{"formula": "MnFe2Se4", "sg": "P222", "xc": "r²SCAN", "magnetization M [Bohr magnetons per atom]": 0.00}
{"formula": "Gd8Mg5Ni4", "sg": "P2/m", "xc": "r²SCAN", "magnetization M [Bohr magnetons per atom]": 0.00}
{"formula": "ordered ZrBr0.5Cl2.5", "sg": "Amm2, No. 38", "xc": "r2SCAN+rVV10", "magnetization M [Bohr magnetons per atom]": 0.00}
{"formula": "Rb3Pt2Sc3S10", "sg": "C2/m, No. 12", "xc": "r2SCAN+rVV10", "magnetization M [Bohr magnetons per atom]": 0.00}
{"formula": "manganese(II) bromide", "sg": "P-3m1, No. 164", "xc": "r2SCAN+U+rVV10", "magnetization M [Bohr magnetons per atom]": 0.83}
{"formula": "ScHf4Ga4Sb", "sg": "Pmmn, No. 59", "xc": "r²SCAN", "magnetization M [Bohr magnetons per atom]": 0.00}
{"formula": "KCdAs", "sg": "P4/nmm, No. 129", "xc": "GGA-PBE", "magnetization M [Bohr magnetons per atom]": 0.00}
{"formula": "Lu2NbO5(OH)", "sg": "P-1", "xc": "r²SCAN", "magnetization M [Bohr magnetons per atom]": 0.00}